Computed values

We ran DFT (PBEsol) on Cl incorporated on the Se sublattice (Cl_Se) (site 3 of 3) in ordered CuTe0.5Se0.5 (space group P3m1) (with 16.7% chlorine) and found that its average DOS within approximately ±0.4 eV of the Fermi level is 0.403 states/eV per atom. We ran PBE+D3(BJ) on the neutral Se self-interstitial (Se_i) in 1T-TiSe2 (27 atoms per supercell) and found that its average DOS within approximately ±0.4 eV of the Fermi level is 0.414 states/eV per atom. We ran DFT (PBE) on CuCoSi2(010) surface (space group Pmn2_1) (thickness t = 10.4 Å) and found that its average DOS within approximately ±0.2 eV of the Fermi level is 0.428 states/eV per atom. We ran DFT (PBE) on RuZrTi2O8 (space group Immm) and found that its mean nearest-neighbour (NN) distance of zirconium for a coordination number of 6 is 2.093 Å. When O incorporated on the H sublattice (O_H) in ordered K0.5Rb0.5H (space group P4/mmm) (with 25% oxygen) is calculated with DFT (PBEsol), the total spin moment per cell is 0.936 Bohr magnetons and the maximum spin magnetic moment on a single atom is 0.312 Bohr magnetons. When a (110)-oriented film of InAs (around 9 angstroms thick, outermost arsenic swapped out for phosphorus) is calculated with HSE06@PBE, the ionization potential (IP) is 5.5 eV. We ran DFT-LDA on a neutral Zn vacancy in Mg2Cu3Zn (space group R-3m) (24-atom cell, from the pure elements) (remark: doubtful: it includes the strain energy of another functional's geometry) and found that its E_f is 2.2 eV. When a neutral Hg-on-Cd antisite (Hg_Cd) (site 2 of 2) in HgCd2S3 (space group P3m1) (biaxially strained by -1% in the (0001) plane ({111} in cubic notation), cell of 24 atoms, elemental reference states) is calculated with DFT (PBE), the E_f is 1.0 eV. We ran MACE-MPA-0 (machine-learned potential) on a neutral S-on-Te antisite (S_Te) (next to 3 Cd and 1 Zn) in ordered Cd0.8Zn0.2S0.4Te0.6 (space group Cm) (relative to the pure elements, supercell of 30 atoms) and found that its E_f is -0.5 eV. We ran MACE-MPA-0 (machine-learned potential) on NbTaCN(11-20) surface (space group P3m1) (thickness t = 4.5 Å) and found that its surface energy γ is 2.5 J m⁻². We ran r2SCAN+rVV10 on IrMn3(10-10) surface (space group P6_3/mmc) (thickness t = 8.9 Å) (remark: doubtful) and found that its workfunction is 5.0 eV. We ran r2SCAN meta-GGA on a neutral N interstitial defect (N_i) in MnTe (space group Cmc2_1) (32 atoms per supercell) and found that its total spin moment per cell is 1 Bohr magnetons and its maximum spin magnetic moment on a single atom is 4.297 Bohr magnetons. We ran DFT (PBEsol) on AuPd(10-10) surface (space group R-3m) (thickness t = 4.1 Å) and found that its surface energy γ is 1.6 J m⁻². When CuMgO3(0001) surface (space group R-3) (thickness t = 4.6 Å) is calculated with DFT (PBE), the surface energy γ is 0.9 J m⁻². We ran MEAM (force field) on Ni9Fe2Mn(0001) surface (space group P-3m1) (thickness t = 18.2 Å) and found that its surface energy γ is 1.8 J m⁻². When CuPt-ordered Al0.5Ga0.5As(11-20) surface (space group R3m) (thickness t = 8.1 Å) is calculated with DFT (PBE), the mean NN distance is 2.468 Å, the vertical distance between the film's topmost and bottommost nuclei is 6.628 Å and the shortest interatomic contact is 2.450 Å.